Calculated properties

Q: What does r²SCAN+D3(BJ) give for monoclinic K2ThCu2S4 in C2/m (pressure: 3 GPa)?
A: The V/N is 21.3 Å3/atom.

Q: What does r²SCAN give for monoclinic CdMgZnSSe2 in Cc (uniaxial [010] strain of -1.5%)?
A: The a is 7.188 angstrom, the b is 12.14 angstrom, the cell parameter along the c axis is 7.176 angstrom, the mass per unit volume is 4.422 g/cc, the mean NN distance is 2.427 angstrom and the minimum first-shell coordination distance d_min of Zn is 2.332 angstrom.

Q: What does HSE give for cubic RhPtAl2 in Fm-3m (remark: doubtful: it includes the strain energy of another functional's geometry)?
A: The relative energy E_rel (reference: I4/mmm structure) is 51.66 meV per atom.

Q: What does HSE12s give for NbRuGe in P-6m2?
A: The lowest zone-centre optic mode frequency (negative when imaginary) is 125.3 1/cm.